DFT results

formula	space group	system	functional	remark	result
LaMgBiSb	P4/nmm	-	PBE	-	density of states within about 0.2 eV of the Fermi level 0.521 states/eV per atom; shear modulus (Hill average) 25.48 GPa; Young's modulus (Hill average) 64.71 GPa; elastic constant C11 74.38 GPa; elastic constant C12 36.25 GPa; elastic constant C13 32.89 GPa
Fe₅Co₄Pd	P4/mmm	biaxially strained by +2% in the (001) plane	PBE	doubtful: the k-mesh, or the interpolation on it, may be too coarse	density of states within about 0.2 eV of the Fermi level 0.780 states/eV per atom; spin polarisation near the Fermi level -61.85 %